DFT results

According to r2SCAN+rVV10, TlScIn2Cl6 (R-3) has an average Tl Bader charge of 0.75 e, an average Sc Bader charge of 2.00 e, an average In Bader charge of 0.81 e and an average Cl Bader charge of -0.73 e.
At the r2SCAN+rVV10 level, RuIrTe6 (P-1) shows an average Ru Bader charge of -0.11 e, an average Ir Bader charge of -0.44 e and an average Te Bader charge of 0.09 e.
According to r2SCAN, Zr5Nb (#65) has an average Zr Bader charge of 0.23 e and an average Nb Bader charge of -1.13 e.
At the r2SCAN+rVV10 level, Na3TlAs2 (#72) shows an average Na Bader charge of 0.81 e, an average Tl Bader charge of 0.16 e and an average As Bader charge of -1.30 e.
At the r2SCAN level, Sc2H (Pna21) shows an average H Bader charge of -1.07 e.
According to r2SCAN+rVV10, Sr3In2As4 (#15) has an average Sr Bader charge of 1.45 e, an average In Bader charge of 0.70 e and an average As Bader charge of -1.43 e.
At the r2SCAN level, Sr4Pd2In3 (#12) shows an average Sr Bader charge of 1.21 e, an average Pd Bader charge of -1.27 e and an average In Bader charge of -0.77 e.
According to r2SCAN+U, Ba2Co(PO4)2 (#14) has an average Ba Bader charge of 1.68 e, an average Co Bader charge of 1.47 e, an average P Bader charge of 3.86 e and an average O Bader charge of -1.57 e.
According to r2SCAN, VCrRh (#129) has an average V Bader charge of 0.88 e, an average Cr Bader charge of -0.10 e and an average Rh Bader charge of -0.78 e.
According to r2SCAN+rVV10, C21H13CdNO4 (#2) has an average N Bader charge of -1.32 e, an average H Bader charge of 0.08 e, an average Cd Bader charge of 1.38 e, an average C Bader charge of 0.19 e and an average O Bader charge of -1.25 e.
According to r2SCAN, ScNi2In2 (P-3m1) has an average Sc Bader charge of 1.52 e, an average Ni Bader charge of -0.82 e and an average In Bader charge of 0.06 e.
According to r2SCAN, LuRuH4 (#40) has an average Lu Bader charge of 1.92 e, an average Ru Bader charge of -0.18 e and an average H Bader charge of -0.43 e.
At the r2SCAN+rVV10 level, K2As2P (#69) shows an average K Bader charge of 0.78 e, an average As Bader charge of -0.46 e and an average P Bader charge of -0.65 e.
According to r2SCAN, Mg4Ag3Zn2 (#12) has an average Mg Bader charge of 1.54 e, an average Ag Bader charge of -1.31 e and an average Zn Bader charge of -1.12 e.
At the r2SCAN+rVV10 level, Y2MgP (#166) shows an average Y Bader charge of 1.49 e, an average Mg Bader charge of -0.91 e and an average P Bader charge of -2.07 e.
At the r2SCAN+rVV10 level, BaSrAs2 (#8) shows an average Ba Bader charge of 1.24 e, an average Sr Bader charge of 1.40 e and an average As Bader charge of -1.32 e.